Calculated properties

| formula | symmetry | theory | reflectance (450 nm) [%] | reflectance (550 nm) [%] | reflectance (633 nm) [%] | reflectance (650 nm) [%] |
|---|---|---|---|---|---|---|
| PdCu4Au3 | Pmma | DFT-r2SCAN | 55 | 63 | 67 | 68 |
| ScMgRh | I4mm | DFT-r2SCAN | 41 | 45 | 48 | 48 |